Simulation summary

Formula; Symmetry; Method; Magnetic moment [μB/atom]
Ba8Pd3; R-3; r²SCAN; 0.00
NaPdPCl6; P-1, #2; r2SCAN+rVV10; 0.00
gallium; R-3m, #166; r2SCAN+rVV10; 0.00
TaSb (tantalum antimonide); P-6m2, #187; r²SCAN; 0.00
NaSnN; P63mc; r2SCAN+rVV10; 0.00
Yb3Mg intermetallic; Pm-3m, #221; r2SCAN+rVV10; 0.00
Dion–Jacobson KSr2Nb3O10; -; r²SCAN; 0.00
Cs2SnSiH6; R3m, #160; r2SCAN+rVV10; 0.00
Cs2PbSnF6; R3; r2SCAN+rVV10; 0.00
SrMg4Sn3; P4/mmm; r²SCAN; 0.00
Na2PtC2 (sodium platinum carbide); P-3m1, #164; r2SCAN+rVV10; 0.00
dibasic lead sulfate; P2_1/m, #11; r2SCAN+rVV10; 0.00
HgTaVO6; Cm; r2SCAN+D4; 0.00
Cs2RbAu3P2; R-3m; r2SCAN+rVV10; 0.00
LuTa2B6 (lutetium tantalum boride); P6/mmm, #191; r²SCAN; 0.00
chalcopyrite magnesium silicon arsenide; I-42d, #122; r2SCAN+rVV10; 0.00
mercurous sulfate; Pmma, #51; r2SCAN+D4; 0.00
BaPd2Ge; P63/mmc; r²SCAN; 0.00
TlRhTe2; P-3m1; r2SCAN+rVV10; 0.00
Li2PdSn2; P-3m1; PBEsol; 0.00
LiOH; P4/nmm; r²SCAN; 0.00
Pa5Si3 (protactinium silicide); P6_3/mcm, #193; r²SCAN; 0.31
Cs2NaSbF6; R3m, #160; r²SCAN; 0.00
B2 MgAu; Pm-3m, #221; r²SCAN; 0.00